Computed values

Task: estimate the HSE06 result for an N vacancy with added F near the interface of Al2O3 on Al0.25Ga0.75N(0001) (1.5 Å into the Al0.25Ga0.75N from interface 1, the Ga face, (0001), of Al0.25Ga0.75N against Al2O3) (remark: one site in one model).
Answer: spin-only total magnetic moment of the supercell, charge state 0 0.00 Bohr magnetons, distance from the F atom to its nearest bonded neighbor, Al, in the 0 charge state 1.786 Å and IAO-based partial atomic charge on F at total charge 0 -0.47 e

Q: What does HSE06 give for a near-interface V_Si at the polar faces of 4H-SiC under nitrided SiO$_{2}$ (1.3 Å into the 4H-SiC from interface 2, the C face, (000-1), of 4H-SiC against nitrided SiO2, at a site bonded to 2 C + 2 N) (remark: one site in one model; the defect moves or rebonds away from this site)?
A: The spin-only total magnetic moment of the supercell, charge state +2 is 0.00 Bohr magnetons and the d$_{min}$(N-C) across the vacancy, q = +2 is 1.42 Å.

Task: estimate the HSE06 result for substitutional nitrogen (N_O) near the interface in an amorphous HfO$_{2}$-on-InGaZn$_{4}$O$_{7}$ stack, both layers amorphous (2.9 Å into the amorphous InGaZn4O7 from interface 2, at a site bonded to 1 Ga + 3 Zn) (remark: one site in one model).
Answer: spin-only total magnetic moment of the supercell, charge state -1 0.00 Bohr magnetons, distance from the N atom to its nearest bonded neighbor, Ga, in the -1 charge state 1.853 Å and IAO-based partial atomic charge on N at total charge -1 -1.54 e

Q: What does HSE06 give for an As dangling bond (backed by one Al, one Ga and one In) with added NH2 near the interface of Al2O3 on As-terminated In0.5Ga0.5As(001) (0.8 Å into the In0.5Ga0.5As from interface 2, the lower As-terminated (001) face of In0.5Ga0.5As against Al2O3) (remark: one site in one model; the passivant also bonds to other atoms)?
A: The spin-only total magnetic moment of the supercell, charge state 0 is 0.00 Bohr magnetons.

Q: What does HSE06 give for a Si dangling bond (backed by three Si, a centre of the Pb family) with added OH near the interface of SiO$_{2}$ on Si$_{0.75}$Ge$_{0.25}$(110) coherently strained to Si (1.0 Å into the Si0.75Ge0.25 from interface 1) (remark: one site in one model; its depth differs with its charge)?
A: The spin-only total magnetic moment of the supercell, charge state 0 is 0.00 Bohr magnetons.

Task: estimate the HSE06 result for an O vacancy near the interface of a nitrogen-treated SiO$_{2}$ layer on Si(001) (0.9 Å into the Si from interface 1, at a site bonded to 2 Si) (remark: one site in one model).
Answer: spin-only total magnetic moment of the supercell, charge state -1 1 Bohr magnetons, smallest Si-Si interatomic distance across the vacant site (charge state -1) 4.45 Å and max. Hirshfeld spin per atom (Si, q = -1) 0.55 Bohr magnetons

Task: estimate the HSE06 result for oxygen-vacancy–hydrogen complex near the interface of an amorphous ZrO$_{2}$ film on amorphous Al$_{2}$O$_{3}$ (5.4 Å into the amorphous ZrO2 from interface 1) (remark: one site in one model; the passivant doesn't stay bonded at the defect).
Answer: spin-only total magnetic moment of the supercell, charge state +3 0.00 Bohr magnetons, distance from the H atom to its nearest bonded neighbor, O, in the +3 charge state 0.966 Å and IAO-based partial atomic charge on H at total charge +3 0.38 e

Task: estimate the HSE06 result for an As-vacancy defect near the interface of pseudomorphically strained Al$_{0.25}$Ga$_{0.75}$As on GaAs(001) (7.8 Å into the Al0.25Ga0.75As from interface 2, at a site bonded to 1 Al + 3 Ga) (remark: one site in one model).
Answer: spin-only total magnetic moment of the supercell, charge state -1 0.00 Bohr magnetons and d$_{min}$(Al-Ga) across the vacancy, q = -1 2.81 Å

Q: What does HSE06 give for Ru on W's site beside an adatom of H in free-standing monolayer 2H-WSe2 (remark: the same atoms are lower as another defect; such sites, shapes and spins missed their lab check)?
A: The total magnetic moment (spin only) in charge state 0 is 1 Bohr magnetons, the shortest Ru–Se interatomic distance at charge 0 is 2.40 Å, the net atomic charge of Ru from Bader analysis, charge state 0 is 0.23 e, the shortest H–Se interatomic distance at charge 0 is 1.50 Å, the H height above the top atomic layer in charge state 0 is 1.15 Å and the net atomic charge of H from Bader analysis, charge state 0 is -0.12 e.

Q: What does HSE06 give for complex of W_Mo and a nearby H adatom in unsupported monolayer 2H-MoTe$_{2}$ (remark: the same atoms are lower as another defect; such sites, shapes and spins missed their lab check)?
A: The total magnetic moment (spin only) in charge state +1 is 0.0 Bohr magnetons, the shortest W–Te interatomic distance at charge +1 is 2.70 Å, the net atomic charge of W from Bader analysis, charge state +1 is 0.72 e, the shortest H–Mo interatomic distance at charge +1 is 1.73 Å, the H height above the top atomic layer in charge state +1 is 0.02 Å and the net atomic charge of H from Bader analysis, charge state +1 is -0.21 e.

Q: What does HSE06 give for substitutional zinc (Zn_Al) near the interface in an amorphous Al$_{2}$O$_{3}$-on-InGaZnO$_{4}$ stack, both layers amorphous (0.9 Å into the amorphous Al2O3 from interface 1, at a site bonded to 4 O) (remark: one site in one model)?
A: The spin-only total magnetic moment of the supercell, charge state 0 is 1 Bohr magnetons, the distance from the Zn atom to its nearest bonded neighbor, O, in the 0 charge state is 1.897 Å, the IAO-based partial atomic charge on Zn at total charge 0 is 1.56 e and the max. Hirshfeld spin per atom (O, q = 0) is 0.45 Bohr magnetons.

Task: estimate the HSE06 result for an O vacancy with added 2 H near the interface of monoclinic HfO2(001) on amorphous SiO2 (5.9 Å into the monoclinic HfO2 from interface 1) (remark: one site in one model; its depth differs with its charge).
Answer: spin-only total magnetic moment of the supercell, charge state -3 1 Bohr magnetons and max. Hirshfeld spin per atom (Hf, q = -3) 0.43 Bohr magnetons

Task: estimate the HSE06 result for an O vacancy near the interface of ZrO2/SiO2 on Si(001) (1.8 Å into the amorphous ZrO2 from interface 3, the second interface of SiO2 with ZrO2, at a site bonded to 3 Zr) (remark: one site in one model).
Answer: spin-only total magnetic moment of the supercell, charge state +1 1 Bohr magnetons, smallest Zr-Zr interatomic distance across the vacant site (charge state +1) 3.36 Å and max. Hirshfeld spin per atom (Zr, q = +1) 0.32 Bohr magnetons

Task: estimate the HSE06 result for a Si vacancy near the interface of HfO2/SiO2 on Si0.75Ge0.25(001) strained to Si (1.6 Å into the Si0.75Ge0.25 from interface 4, the lower (001) face of Si0.75Ge0.25 against SiO2, at a site bonded to 4 Si) (remark: one site in one model; the defect moves or rebonds away from this site).
Answer: spin-only total magnetic moment of the supercell, charge state +1 1 Bohr magnetons, smallest Si-Si interatomic distance across the vacant site (charge state +1) 2.98 Å and max. Hirshfeld spin per atom (Si, q = +1) 0.53 Bohr magnetons

Task: estimate the HSE06 result for substitutional gallium (Ga_Hf) near the interface in an amorphous HfO$_{2}$-on-In$_{3}$GaZn$_{2}$O$_{8}$ stack, both layers amorphous (5.8 Å into the amorphous HfO2 from interface 2, at a site bonded to 6 O) (remark: one site in one model).
Answer: spin-only total magnetic moment of the supercell, charge state -1 0.00 Bohr magnetons, distance from the Ga atom to its nearest bonded neighbor, O, in the -1 charge state 1.862 Å and IAO-based partial atomic charge on Ga at total charge -1 1.05 e

Task: estimate the HSE06 result for N3≡Si• + OH near the polar-face Si$_{3}$N$_{4}$/Al$_{0.25}$Ga$_{0.75}$N interface (1.0 Å into the amorphous Si3N4 from interface 2, the N face, (000-1), of Al0.25Ga0.75N against Si3N4) (remark: one site in one model).
Answer: spin-only total magnetic moment of the supercell, charge state 0 0.00 Bohr magnetons

Task: estimate the HSE06 result for an O vacancy with added 2 F near the interface of amorphous Hf0.5Zr0.5O2 on amorphous SiO2 (1.2 Å into the amorphous Hf0.5Zr0.5O2 from interface 1) (remark: one site in one model).
Answer: spin-only total magnetic moment of the supercell, charge state 0 0.00 Bohr magnetons

Q: What does HSE06 give for interstitial O near the interface of SiO2 on GaN(1-100) (0.7 Å into the amorphous SiO2 from interface 1, bonded to 2 Ga + 1 Si at charge +2, bonded to 1 Ga + 1 Si at charge -2) (remark: one site in one model)?
A: The spin-only total magnetic moment of the supercell, charge state -1 is 1 Bohr magnetons, the distance from the O atom to its nearest bonded neighbor, Si, in the -1 charge state is 1.607 Å, the IAO-based partial atomic charge on O at total charge -1 is -0.81 e and the max. Hirshfeld spin per atom (N, q = -1) is 0.63 Bohr magnetons.

Q: What does HSE06 give for In_P near the interface of pseudomorphic In$_{0.5}$Ga$_{0.5}$As on InP(001) (8.1 Å into the InP from interface 1, at a site bonded to 4 In) (remark: one site in one model)?
A: The spin-only total magnetic moment of the supercell, charge state -1 is 1 Bohr magnetons, the shortest bond length of the In atom, to In, charge state -1 is 2.660 Å, the IAO-based partial atomic charge on In at total charge -1 is -0.32 e and the max. Hirshfeld spin per atom (In, q = -1) is 0.26 Bohr magnetons.

Q: What does r2SCAN+rVV10 give for one He atom on free-standing graphene with a divacancy whose 4 rim atoms each carry one H (in its physisorption well)?
A: The total magnetization is 0.00 Bohr magnetons.

Q: What does HSE06 give for a Ga vacancy near the interface of SiO$_{2}$ on polar Al$_{0.25}$Ga$_{0.75}$N (3.9 Å into the Al0.25Ga0.75N from interface 2, the N face, (000-1), of Al0.25Ga0.75N against SiO2, at a site bonded to 4 N) (remark: one site in one model; the defect moves or rebonds away from this site)?
A: The spin-only total magnetic moment of the supercell, charge state +4 is 1 Bohr magnetons, the smallest N-N interatomic distance across the vacant site (charge state +4) is 1.26 Å and the max. Hirshfeld spin per atom (N, q = +4) is 0.76 Bohr magnetons.

Task: estimate the HSE06-D3(BJ) on r2SCAN+rVV10 geometries result for one Cl atom on free-standing monolayer h-BN, single B vacancy with 3 rim atoms replaced by O (at the transition state for passing through) (remark: bonds of the sheet break open).
Answer: total magnetization 1 Bohr magnetons and calculated band gap at Γ for a periodic sheet of 71 atoms 2.79 eV

Task: estimate the HSE06 result for defect complex of N_O and H near the interface of amorphous SiO$_{2}$ on amorphous InGaZnO$_{4}$ (6.5 Å into the amorphous InGaZnO4 from interface 1) (remark: one site in one model).
Answer: spin-only total magnetic moment of the supercell, charge state 0 0.00 Bohr magnetons

Q: What does HSE06 give for Ge on Si's site near the interface of pseudomorphic Si0.75Ge0.25 on Si(001) (0.7 Å into the Si from interface 1, at a site bonded to 4 Si) (remark: one site in one model)?
A: The spin-only total magnetic moment of the supercell, charge state 0 is 0.00 Bohr magnetons, the distance from the Ge atom to its nearest bonded neighbor, Si, in the 0 charge state is 2.391 Å and the IAO-based partial atomic charge on Ge at total charge 0 is -0.09 e.

Q: What does HSE06 give for substitutional nitrogen (N_O) near the interface in an amorphous Al$_{2}$O$_{3}$-on-InGa$_{3}$Zn$_{2}$O$_{8}$ stack, both layers amorphous (6.3 Å into the amorphous InGa3Zn2O8 from interface 1, at a site bonded to 1 Ga + 2 In + 1 Zn) (remark: one site in one model)?
A: The spin-only total magnetic moment of the supercell, charge state 0 is 1 Bohr magnetons, the distance from the N atom to its nearest bonded neighbor, Ga, in the 0 charge state is 2.051 Å, the IAO-based partial atomic charge on N at total charge 0 is -0.79 e and the max. Hirshfeld spin per atom (N, q = 0) is 0.70 Bohr magnetons.

Q: What does HSE06 give for H_i near the Si$_{3}$N$_{4}$/GaN interface, both polar faces of GaN (5.0 Å into the amorphous Si3N4 from interface 1, the Ga face, (0001), of GaN against Si3N4, bonded to 1 N at charge +1, bonded to 1 Si at charge -1) (remark: one site in one model)?
A: The spin-only total magnetic moment of the supercell, charge state 0 is 1 Bohr magnetons, the distance from the H atom to its nearest bonded neighbor, Si, in the 0 charge state is 1.510 Å, the IAO-based partial atomic charge on H at total charge 0 is -0.20 e and the max. Hirshfeld spin per atom (N, q = 0) is 0.62 Bohr magnetons.

Task: estimate the RPBE-D3(0) on r2SCAN+rVV10 geometries result for one Ar atom on free-standing graphene with a four-atom hole (one C and its three neighbours) (in its physisorption well).
Answer: total magnetization 0.01 Bohr magnetons

Task: estimate the HSE06+D3(BJ) result for interstitial hydrogen near the interface between amorphous SiO$_{2}$ and monolayer MoS$_{2}$ (7.7 Å into the amorphous SiO2 from interface 2, bonded to 1 O at charge +1, bonded to 1 Si at charge -1) (remark: one site in one model).
Answer: spin-only total magnetic moment of the supercell, charge state -1 0.00 Bohr magnetons, distance from the H atom to its nearest bonded neighbor, Si, in the -1 charge state 1.477 Å and IAO-based partial atomic charge on H at total charge -1 -0.21 e

Task: estimate the HSE06 result for substitutional P on the Si site near the Si$_{3}$N$_{4}$ surface covered with SiO$_{2}$ (0.9 Å into the amorphous SiO2 from interface 2, at a site bonded to 1 N + 3 O) (remark: one site in one model).
Answer: spin-only total magnetic moment of the supercell, charge state 0 1 Bohr magnetons, distance from the P atom to its nearest bonded neighbor, O, in the 0 charge state 1.595 Å, IAO-based partial atomic charge on P at total charge 0 1.65 e and max. Hirshfeld spin per atom (P, q = 0) 0.53 Bohr magnetons

Task: estimate the RPBE-D3(0) on r2SCAN+rVV10 geometries result for one O atom on free-standing monolayer h-BN with a four-atom hole (one N and its three neighbours) whose 6 rim atoms are replaced by O (at the transition state for passing through) (remark: the top is that of leaving the landing site, not of the opening itself; changing places with one of the sheet's atoms may be far easier).
Answer: total magnetization 2 Bohr magnetons

Q: What does r2SCAN+rVV10 give for one O atom on free-standing graphene with a divacancy whose 4 rim atoms are replaced by O (at the transition state for passing through) (remark: bonds of the sheet break open; changing places with one of the sheet's atoms may be far easier; changing places with one of the sheet's atoms is probably far easier)?
A: The total magnetization is 0.00 Bohr magnetons.

Task: estimate the HSE06 result for Si on Al's site near the interface of Al2O3 on Si(001) (3.6 Å into the amorphous Al2O3 from interface 2, the lower (001) face of Si against Al2O3, at a site bonded to 4 O) (remark: one site in one model).
Answer: spin-only total magnetic moment of the supercell, charge state +1 0.00 Bohr magnetons, distance from the Si atom to its nearest bonded neighbor, O, in the +1 charge state 1.582 Å and IAO-based partial atomic charge on Si at total charge +1 1.79 e